Simulation summary

Formula & Symmetry & System & Method & Remark & Result \\
\hline
SiO$_2$ on (110) silicon & - & O atom (bonded to 2 Si at 1.61 to 1.65 Å with an angle of 152°; 3.4 Å from the defect's centre; 0.4 Å into the amorphous SiO2 from the interface) at interstitial O (charge 0; 0.7 Å into the Si from the interface) in a stack & HSE & one small model of the interface & intrinsic-atomic-orbital (IAO) charge of O (ground state) -0.91 e \\
wet-etch step in which HF and H$_3$O⁺ in water jointly break the Ge-Si bond of the SiGe cluster model GeH$_3$-SiH$_3$ & - & 3 further explicit waters, etchant at 1 mol/L, its parts already together, an alternative to the lowest path found, dissociative path & DLPNO-CCSD(T)/CBS//B3LYP-D4 plus ωB97M-V/SMD solvation & this method missed its lab check; rough, as a constrained structure stands in for a saddle; ωB97M-V's barriers for Ge and SiGe are far above those from measured etch rates & Gibbs energy barrier at 25 °C (largest rise from the reactants or any minimum reached first) 198.9 kJ/mol \\
MgO (magnesia) & - & oxygen self-interstitial, charge +1, C2h symmetry, local vibrational mode: the only one, mainly a stretch of O-O & r²SCAN & - & share of the mode's kinetic energy (on the defect's O) 0.49; share of the mode's kinetic energy (on an O 1.36 Å from the defect's O) 0.49; angle of the motion from a ⟨111⟩ direction (for the defect's O) 11 degrees \\
non-crystalline In-Ga oxide of metal composition In:Ga = 2:1 & - & Ga atom (with a share of the trapped electrons; neighbours O at 1.91, 2.01, 2.09 and 2.29 Å; nearest metal Ga at 2.92 Å; 1.55 Å from the defect) at an O vacancy (charge 0; the missing O was bonded to 2 In and 2 Ga; nearest metals Ga at 1.6 Å, In at 2.1 Å, Ga at 2.2 Å, In at 2.4 Å and Ga at 3.4 Å) & HSE06 on r²SCAN geometries & such values missed their lab check; a learned potential made the glass; the structure isn't a minimum in HSE06 & quadrupole coupling C_Q of ⁷¹Ga 21.2 MHz; field-gradient asymmetry η 0.73 \\
freestanding Hf$_{0.5}$Zr$_{0.5}$O$_2$ membrane with (111) faces and 6 cation layers, derived from the monoclinic P21/c polymorph & - & alternate hafnium and zirconium planes, bare faces, 2 gadolinium in place of hafnium and 1 oxygen vacancy per 49 Å² cell, dopants in the second cation layer & r²SCAN+rVV10 & not checked against measurements & mean change on doping in the bond vectors of cation layer 1 (counted from the face near the dopants) 0.44 Å; mean change on doping in the bond vectors of cation layer 2 (counted from the face near the dopants) 0.40 Å; mean change on doping in the bond vectors of cation layer 3 (counted from the face near the dopants) 0.18 Å; mean change on doping in the bond vectors of cation layer 4 (counted from the face near the dopants) 0.09 Å; mean change on doping in the bond vectors of cation layer 5 (counted from the face near the dopants) 0.04 Å; mean change on doping in the bond vectors of cation layer 6 (counted from the face near the dopants) 0.02 Å \\
Mg-Zr codoped zincblende AlN with 25% and 25% of the cations replaced, respectively & - & σ = 0, single SQS configuration, Al$_{24}$Mg$_{12}$Zr$_{12}$N$_{48}$ & r²SCAN & not checked against measurements & energy relative to the wurtzite phase 171.1 meV per formula unit \\
interstitial H near the interface of SiO2 on Si0.75Ge0.25(110) strained to Si & - & 0.2 Å into the Si0.75Ge0.25 from interface 1, bonded to 1 Si at charge +1, bonded to 1 Si at charge -1, Fermi level at the VBM of Si0.75Ge0.25, against H2 molecules & r²SCAN & one site in one model; its rebonding leaves an atom further out short of a bond; its depth differs with its charge; not checked against measurements & formation energy (charge -1) 1.50 eV \\
Sb_Ru substitutional defect in amorphous Ru$_{46}$W$_{28}$N$_{26}$ & - & sample mean, one value per site & PBEsol on r²SCAN geometries & not checked against measurements; a learned potential made the glass; only 1 site gave a value; sites were chosen for an easy hop of the host's atom & binding energy to a neighbouring Ru vacancy (positive if they attract) 0.62 eV \\
bare TiN(100) & - & C atom (in C3H8N; bonded to 3 H and C) of the adsorbed product of the step Zr(NEtMe)4 → Zr(NEtMe)3* + NEtMe*, coverage 0.86 per nm² & PBEsol ΔSCF on r²SCAN+rVV10 geometries & its lab check passed, but had no case like this; the product may have lower forms; the hole is probably overscreened in this small cell & core-level C 1s binding energy (from the Fermi level, calibrated to one measured line) 285.72 eV \\
bixbyite In2O3 & Ia-3 & Sn on In's site next to a vacancy of In, on the In site with 6 O neighbours at a mean 2.18 Å and the In site with 6 O neighbours at a mean 2.19 Å, net spin 1 μB at charge -1 and 0 μB at charge -2, in a metastable form at charge -2 & DD-r²SCAN + one-dimensional multiphonon theory with HSE06 coupling & one charge is never the lowest (negative U); the host also self-traps holes; from an extrapolated curve; other routes probably dominate; such values missed their lab check badly, and real capture can be far faster & direct multiphonon capture cross-section at 300 K (hole capture at charge -2) 4.9e-17 cm² \\
GeH$_4$/Ge(100)-(2×1)-H (one H bonded to each dimer atom) & - & molecular adsorption, coverage 0.78 nm⁻² & r²SCAN+rVV10 & - & deformation energy of the surface 0.00 eV; deformation energy of the adsorbate 0.00 eV; interaction energy of the deformed adsorbate and surface -0.21 eV; nonlocal dispersion term of the adsorption energy -0.15 eV; zero-point energy change on adsorption 0.03 eV; highest harmonic wavenumber of the adsorbate 2168 cm-1 \\
non-crystalline Ga-Zn oxide of metal composition Ga:Zn = 1:1 & - & O atom (bonded to 1 Ga and 3 Zn; 3.12 Å from the defect) at an O vacancy with one H 2.2 Å away (charge -1; as H on metal; the missing O was bonded to 1 Ga and 3 Zn; the metals nearest to the vacant site are Zn at 1.5 Å, Zn at 1.9 Å, Zn at 2.1 Å, Ga at 2.3 Å and Ga at 3.4 Å) & HSE06 on r²SCAN geometries & such values missed their lab check; a learned potential made the glass; the structure isn't a minimum in HSE06; metals trap two of the electrons; the sign means little, as η is near 1 & quadrupole coupling C_Q of ¹⁷O -2.11 MHz \\
Ni (nickel) & - & pair made of a rhenium substitutional and a nickel vacancy, at the energy minimum of the migration path & RPBE & a rival form or path lies close; this method missed its lab check & lowest principal value of the elastic dipole (positive if it expands the crystal) 0.0 eV; middle principal value of the elastic dipole (positive if it expands the crystal) 0.1 eV; highest principal value of the elastic dipole (positive if it expands the crystal) 0.1 eV \\
diamond (carbon) & - & tungsten substitutional, charge 0, spin 1, about Td symmetry, nucleus: C with 4 C at 1.52 to 1.54 Å, 5.07 Å from the atom with the most spin, mean of 12 alike & HSE & - & principal ¹³C hyperfine value (smallest in size) 0.85 MHz; principal ¹³C hyperfine value (middle in size) 0.94 MHz; principal ¹³C hyperfine value (largest in size) 1.30 MHz; core-polarization part of the isotropic ¹³C hyperfine coupling 0.01 MHz \\
gaseous AlCl3(NHMe2) & - & name: trichloro(dimethylamine)aluminium & G0W0@ωB97X-D3(BJ)//ωB97X-D3(BJ) & not checked against measurements & binding energy of occupied level 8 (counted from the highest, with levels of like energy grouped) 14.8 eV; binding energy of occupied level 9 (counted from the highest, with levels of like energy grouped) 15.0 eV; binding energy of occupied level 10 (counted from the highest, with levels of like energy grouped) 15.5 eV; binding energy of occupied level 11 (counted from the highest, with levels of like energy grouped) 16.9 eV; binding energy of occupied level 12 (counted from the highest, with levels of like energy grouped) 17.8 eV; binding energy of occupied level 13 (counted from the highest, with levels of like energy grouped) 18.8 eV \\
non-crystalline Ga-Zn oxide of metal composition Ga:Zn = 1:5 & - & Zn atom (bonded to 4 O and 1 H; to 4 O without the defect; 1.68 Å from the defect) at interstitial H (charge -1; as H on metal; nearest metals Zn at 1.7 Å, Zn at 1.7 Å, Ga at 2.9 Å, Zn at 3.2 Å and Zn at 3.2 Å) & r²SCAN & such values missed their lab check; a learned potential made the glass; usually not the lowest form at this charge & quadrupole coupling C_Q of ⁶⁷Zn -14.7 MHz; field-gradient asymmetry η 0.80 \\